Simulation summary

formula	system	functional	remark	result
polar orthorhombic (Pca21) HfO2 with Y on 3.12% of the cation sites, Sc on 3.12% of the cation sites and compensating vacancies on 1.56% of the O sites	stress-free, one quasi-random Hf30YScO63 cell	DFT-PBEsol	not checked against measurements	lattice constant a 5.231 Å; lattice constant b 5.028 Å; lattice constant c 5.063 Å
sphalerite-structure ZnO:Be (16.7 at.% of cations)	stress-free, Zn<sub>40</sub>Be<sub>8</sub>O<sub>48</sub> SQS supercell, one configuration	r²SCAN+rVV10	not checked against measurements	lattice constant a 4.407 Å
ZB AlN containing 4.17% zinc and 4.17% hafnium (cation basis)	stress-free, Al<sub>44</sub>Zn<sub>2</sub>Hf<sub>2</sub>N<sub>48</sub> SQS supercell, one configuration	DFT-PBEsol	not checked against measurements	lattice constant a 4.408 Å
wurtzite-type AlN with zinc substituted on 16.7% and zirconium on 16.7% of the cation sites	(0001) film, biaxial strain ε = +2%, one quasi-random cation arrangement in an Al<sub>32</sub>Zn<sub>8</sub>Zr<sub>8</sub>N<sub>48</sub> cell	r²SCAN+rVV10	not checked against measurements	lattice constant a 3.285 Å; lattice constant c 4.962 Å
ZrO<sub>2</sub> (Pca2₁)	(101) film, ε<sub>xx</sub> = ε<sub>yy</sub> = -1%	DFT (LDA)	not checked against measurements	lattice constant a 5.213 Å; lattice constant b 4.966 Å; lattice constant c 5.026 Å
wurtzite GaN containing 12.5 at.% scandium relative to total cations	stress-free, Ga<sub>42</sub>Sc<sub>6</sub>N<sub>48</sub> SQS supercell, one configuration	r²SCAN+rVV10	-	lattice constant a 3.220 Å; lattice constant c 5.194 Å
rock salt ZnO with Na on 16.7% of the cation sites and Al on 16.7% of the cation sites	stress-free, one quasi-random Zn32Na8Al8O48 cell	DFT-PBEsol	not checked against measurements	lattice constant a 4.263 Å
wurtzite AlN doped with In (16.7% of all cation sites), with the dopants filling adjacent c-planes in sequence	supercell of Al<sub>40</sub>In<sub>8</sub>N<sub>48</sub>, σ<sub>ij</sub> = 0 for all components	DFT-r2SCAN	not checked against measurements	lattice constant a 3.174 Å; lattice constant c 5.137 Å